DFT results

r²SCAN predicts that the (110) surface plane of Zr-Zn compound Zr2Zn (I4/mmm) has a surface formation energy of 1.72 J/m².